{"formula": "MgScZr", "sg": "P4/nmm", "case": "(100) surface, 8.0 Å film", "xc": "r2SCAN", "workfunction [eV]": 3.26}